N3 U1 Zr2 (Pnma, No. 62), face: (2 0 3) by r2SCAN → area-weighted mean surface energy from the Wulff construction 1.506 J/m^2, proportion of the equilibrium particle surface occupied by the dominant facet type 36 %, flatness of the Wulff polyhedron 1.03, elongation of the equilibrium crystal habit 1.08, particle sphericity from the Wulff construction 0.84, nanoparticle formation energy (size 5 nm) -1.625 eV/atom
S4 Ta3(10-10) surface (P6$_{3}$/m, No. 176) by r2SCAN → H adsorption energy (r2SCAN) -1.32 eV
Ag1 Ga1 Te3 Zn1 (Cm, No. 8) by HSE06 → calculated E$_{g}$ 0.91 eV
Fe1 Ir2 U1(0 0 1) surface (P4/mmm, No. 123) by r2SCAN → electron work function 4.57 eV